Calculated properties

[optB88-vdW//rev-vdW-DF2] the reaction CH3CHCH3* → CH3CCH3* + H* on Si/Ti-terminated C54-TiSi2(131) (axes a < b < c) (remark: not checked against measurements): energy of reaction with all species adsorbed separately = 0.28 eV